{"formula": "PaTa₂B₃O₁₂", "sg": "Fddd", "xc": "HSE06", "theoretical band gap [eV]": 4.8}
{"formula": "Sr₂Y₄Bi₃O₄Te", "sg": "P4/mmm", "xc": "r2SCAN", "width of the clear window above the lowest plasmon [eV]": 0.37, "width of the hyperbolic range of photon energy [eV]": 1.69, "chroma C*": 33, "lightness L*": 50, "redness a*": 32, "yellowness b*": -9}
{"formula": "ordered Al₂Ge₀.₅Si₀.₅As₂", "sg": "R3m", "case": "temperature: 500", "xc": "r2SCAN", "lattice thermal conductivity in its best direction at 500 K by the Boltzmann equation in r2SCAN [W/(m K)]": 43.39, "mean lattice thermal conductivity with one isotope of each element at 500 K by the Boltzmann equation in r2SCAN [W/(m K)]": 40.91, "share of the heat-carrying phonons' scattering that is by four-phonon collisions at 500 K by the Boltzmann equation in r2SCAN [%]": 26.6, "free path beyond which half of the heat is carried at 500 K by the Boltzmann equation in r2SCAN [nm]": 187.0, "lattice thermal conductivity along a at 500 K by the Boltzmann equation in r2SCAN [W/(m K)]": 43.39, "lattice thermal conductivity along b at 500 K by the Boltzmann equation in r2SCAN [W/(m K)]": 43.39}
{"formula": "Sc₅GeSe₅", "sg": "C2/m", "xc": "r2SCAN", "resistivity at 300 K of a square wire 8 nm wide in r2SCAN, with any correction for spin-orbit coupling [μΩ cm]": 46.5, "Drude lifetime of the electrons at 300 K in r2SCAN, with any correction for spin-orbit coupling [fs]": 21.7, "phonon-limited resistivity at 77 K by Ziman's formula [μΩ cm]": 3.25, "plasma energy in r2SCAN, with any correction for spin-orbit coupling [eV]": 2.82, "rise of the phonon-limited resistivity with temperature at 300 K in r2SCAN, with any correction for spin-orbit coupling [% per K]": 0.382, "ratio of the highest to the lowest resistivity by direction in r2SCAN, with any correction for spin-orbit coupling": 1.27}